Simulation summary

According to r2SCAN+rVV10, a shorted capacitor of tetragonal (P4mm) BaTiO3 (001) between SrO-ended SrRuO3(001) electrodes (13 cation planes thick, ending in TiO2, cubic perovskite SrRuO3 strained to fit the film, abrupt single-domain model, at the interface that the polarization points away from) (remark: not checked against measurements) has an areal density of contacts from the film's Ti to the electrode's O of 6.4 per nm², a shortest length of contacts from the film's Ti to the electrode's O of 1.96 Å, a mean length of contacts from the film's Ti to the electrode's O of 1.96 Å, an areal density of contacts from the film's O to the electrode's Sr of 25.4 per nm², a shortest length of contacts from the film's O to the electrode's Sr of 2.70 Å and a mean length of contacts from the film's O to the electrode's Sr of 2.70 Å.